When interstitial Ir in wurtzite GaN (P63mc) (charge +2, spin 1/2, about Cs symmetry, nucleus: Ga with 4 N at 1.89 to 2.12 Å and 1 Ir at 2.54 Å, 2.54 Å from the atom with the most spin) is calculated with r²SCAN on HSE06 geometries (remark: this charge is never the stable one), the ⁶⁹Ga quadrupolar coupling constant C_Q is 52.6 MHz and the spin density integrated over the atom's Voronoi cell is 0.002 electrons.
We ran r²SCAN on HSE06 geometries on Li on Ga's site next to Si on Ga's site in beta-Ga2O3 (C2/m) (charge 0, spin 1/2, on the Ga site with 4 O at a mean 1.84 Å and the Ga site with 4 O at a mean 1.84 Å, about C1 symmetry, nucleus: Ga with 4 O at 1.81 to 1.89 Å, 1.89 Å from the atom with the most spin) and found that its ⁶⁹Ga quadrupolar coupling constant C_Q is -22.7 MHz and its spin density integrated over the atom's Voronoi cell is -0.007 electrons.